First-principles data

| crystal | space group | functional | theoretical E_gap [eV] |
|---|---|---|---|
| Rb₂Mg₅B₄N₈ | C2/c | hybrid DFT (HSE06) | 3.62 |